Task: estimate the PBE+D3(BJ) result for a sheet of Bi2Sb4Se3Te6 (C2/m) (1 layer).
Answer: ⟨dNN⟩ 2.986 Å, thickness between the outermost atoms 7.222 Å, a 4.199 Å and unit-cell parameter b 21.84 Å

Task: estimate the GGA-PBEsol result for V_S⁰ in a sheet of Ge2SSe (32-atom cell).
Answer: electron affinity 3.84 eV